Calculated properties

Within PBEsol, Zr₂AgAl [P4/mmm] (+1.5% uniaxial deformation along [110]) is found to have a lowest optical phonon at the zone centre (negative if imaginary) of 112.0 cm⁻¹.

Within r2SCAN+D3(BJ), TeICl [P1] (remark: without LO-TO splitting) is found to have a top optical phonon of 335 cm-1.

Mg4PdAg2 [R-3m] was studied in SevenNet-0 (machine-learned potential), where its volume equals 19.7 Å³/atom.

LiSbAs₂ [I4̄2d] was studied in PBEsol, where its hole mass (harmonic mean over directions) equals 0.182 m_e, its shear modulus (Hill average) equals 9.92 GPa, its Young's modulus (Hill average) equals 27.10 GPa, its elastic constant C11 equals 41.61 GPa and its elastic constant C12 equals 25.56 GPa.

SrLa₃Al₈ [P3m1] was studied in TM, where its density of states within about 0.4 eV of the Fermi level equals 0.603 states/eV per atom.

AgHg₂GaTe₄ [I4̄2m] ((001) in-plane biaxial strain of -1.2%) was studied in r2SCAN, where its strain normal to the (001) plane equals 1.606 %.

AgGaGe₅ [P4/mmm] was studied in MACE-MPA-0 (machine-learned potential), where its energy of formation equals 0.25 eV/atom.

ordered Mg₀.₅Zn₀.₅Au [P4/mmm] was studied in r2SCAN+SOC (remark: doubtful), where its mean Fermi velocity equals 13.08 10⁵ m/s.

Within PBEsol, AgScSe₂ [I4̄2d] is found to have a lowest optical phonon at the zone centre (negative if imaginary) of 14.68 cm⁻¹, a mean electronic relative permittivity of 7.536 and a long-wavelength refractive index (mean over directions) of 2.745.

Within HSE06, CsLiCuAgBr₄ [C2] is found to have a density of 3.805 g/cm³, a mean distance to the nearest neighbour of 2.573 Å, a lattice constant a of 10.80 Å, a lattice constant b of 9.315 Å, a lattice constant c of 6.935 Å and a β of the conventional cell of 127.9 °.

Within PBEsol, CdZn2Se3 [P31m] (remark: without LO-TO splitting) is found to have a top optical phonon of 223 cm-1.

zinc pyroarsenate (Zn₂As₂O₇) [C2/c] was studied in r2SCAN, where its density equals 4.792 g/cm³, its mean distance to the nearest neighbour equals 1.725 Å, its lattice constant a equals 7.065 Å, its lattice constant b equals 8.388 Å, its lattice constant c equals 9.681 Å and its β of the conventional cell equals 108.4 °.